Simulation summary

LiGaAsCl in I212121, at 6 GPa by RPBE → mean atomic volume 20.9 Å^3/atom